First-principles data

* phosphorus diffusion along the Σ5 (210)[001] symmetric tilt grain boundary in fcc rhodium: DFT-PBEsol (remark: the same calculation in r2SCAN missed its lab check) E_m of the substitutional P–Rh vacancy pair along [001] 1.17 eV, E_m of the substitutional P–Rh vacancy pair along [1-20] 1.62 eV, migration activation energy E_m of interstitial(cy) P parallel to [001] 1.52 eV, migration activation energy E_m of interstitial(cy) P parallel to [1-20] 1.95 eV